crystal, symmetry, system, functional, remark, result
ZnIn2TeSe3, P1, "In vacancy, site 1a at 0.49 0.52 0.0", r2SCAN+rVV10 with HSE06 band edges, further charges may be stable, transition level ε(2+/+) measured from the VBM 0.15 eV; transition level ε(2+/+) measured down from the CBM 1.50 eV; transition level ε(+/−) measured from the VBM 0.53 eV; transition level ε(+/−) measured down from the CBM 1.13 eV; transition level ε(2−/3−) measured from the VBM 1.58 eV; transition level ε(2−/3−) measured down from the CBM 0.08 eV
Bi2Te1.133Se1.867, R-3m, random alloy, HSE06, -, computed E_gap 0.76 eV